The band of the bend of SiH bonded to two Cl and Si (2 modes per cell) at the reacting site after the step SiH2Cl2(g) → SiHCl2* + H* (at two neighbouring top atoms (bare Si and bare Si)) on Si(111) covered with hydrogen except at the reacting site (slab model with a cell area of 1.2 nm²) was studied in rev-vdW-DF2 (remark: not checked against measurements; the product may have lower forms), where its infrared band strength per cell for out-of-plane polarisation equals 56 km/mol.